DFT results

With HSE06 ΔSCF on r2SCAN+rVV10 geometries, we obtain for a surface Hf atom (bonded to 4 O, and to C of the adsorbate; 0.8 Å below the adsorbate-free surface's top heavy atom) beside intact adsorbed C2H4 on bare (001) surface of monoclinic HfO2 (adsorbate coverage of 0.95 per nm²) (remark: its lab check passed, but had no case like this; the surface is metastable, as it has a lower form; a bond of the surface opens; less sure for a transition metal in a compound) a Hf 4f7/2 chemical shift referenced to the substrate's own Hf 4f7/2 line of -0.34 eV.